DFT-PBEsol predicts that Y3GeTe2 (space group C2/m) has an atomic volume of 27.0 Å^3/atom. DFT (r2SCAN) predicts that CoGe2 (space group C2/m) has a minimum Co–neighbor distance d_min of 2.363 angstrom. HSE12s+SOC predicts that In2GaBi3 (space group Cm) has a calculated Eg of 0.00 eV. PET-MAD-S 1.6 (machine-learned potential) gives La2Cu2GeSi (space group P4mm) a frequency of the lowest Γ-point optical mode (negative values denote imaginary frequencies) of 66.07 1/cm. DFT-PBEsol gives Pd2In3 (space group P-3m1) (-1% uniaxial deformation along [11-20]) (remark: doubtful: the k-mesh, or the interpolation on it, may be too coarse; without LO-TO splitting) a highest Γ-point phonon frequency of 180 1/cm. hybrid DFT (HSE06) gives WMoRuPt (space group Ama2) an atomic volume of 14.9 Å^3/atom. hybrid DFT (HSE06) gives TaAl (space group P63/mmc) an electronic DOS in a window of about ±0.2 eV centered on the Fermi energy of 0.329 states/eV per atom and an average band velocity magnitude at EF of 7.267 10⁵ m/s. DFT (LDA) predicts that ScZrRuRh (space group P4mm) (remark: doubtful) has an electronic DOS in a window of about ±0.2 eV centered on the Fermi energy of 0.379 states/eV per atom and an average band velocity magnitude at EF of 3.167 10⁵ m/s.